GaPtSi in P4/nmm, tetragonal by DFT (r2SCAN) => ΔHf -0.57 eV/atom
Sn₂Pb₃Sr₃O₂ in R-3m, rhombohedral, superlattice period 1 + 1 by r2SCAN+rVV10 (remark: doubtful: it includes the strain energy of another functional's geometry) => ΔHf -1.10 eV/atom
BiPdCs₂Sb in C2/m, monoclinic, superlattice period 2 + 2 by DFT (PBEsol) => ΔHf -0.45 eV/atom
Sn₂Ti₄CP in P-3m1, trigonal, superlattice period 1 + 1 by TPSS (remark: doubtful: it includes the strain energy of another functional's geometry) => ΔHf -0.81 eV/atom